First-principles data

Compound, Symmetry, System, Theory, Remark, Result
cesium rubidium iodide CsRb₃I₈, Cm, -, PET-OMAD-S (machine-learned potential), -, enthalpy of formation -1.18 eV/atom
CaGeIn₄S₈, R3m, -, DFT-r2SCAN, -, volume per atom 24.2 A^3/atom
RhGa2In, I-4m2, -, DFT-HSE06, -, theoretical bandgap 0.00 eV
Y2PtZn, P4/mmm, -, rMS-RPBEl, -, volume per atom 22.1 A^3/atom
Mg-Lu-Al compound MgLu₂Al₇, P-4m2, -, DFT-HSE06, doubtful: it includes the strain energy of another functional's geometry, enthalpy of formation -0.19 eV/atom
tungsten aluminum oxide WAlO₄, C2/m, under biaxial strain of -1% in the (001) plane, DD-r2SCANH, -, theoretical bandgap 2.87 eV
InZn, Fd-3m, -, TPSS, -, volume per atom 20.9 A^3/atom
Cu5ZnAl2, Cmmm, on the lattice of Ni5ZnAl2, DFT-r2SCAN, -, λe-ph 0.212; mean free path le of conduction electrons at 300 K 26.59 nm
cadmium mercury telluride CdHg₃Te₄, Amm2, -, DFT-HSE06, -, theoretical minimum direct energy gap 0.250 eV
Ti3O, Cmcm, -, DFT-HSE06, -, enthalpy of formation -1.21 eV/atom
lithium copper gallium selenide LiCuGa₂Se₄, I-42m, uniaxially strained by +1% along [100], DFT-HSE06, -, frequency of the lowest Γ-point optical mode (negative values denote imaginary frequencies) 72.09 cm^-1
La-Zr-Co-Ir compound LaZr₂CoIr, Cmcm, -, r2SCAN+rVV10, -, electronic DOS in a window of about ±0.2 eV centered on the Fermi energy 0.696 states/eV per atom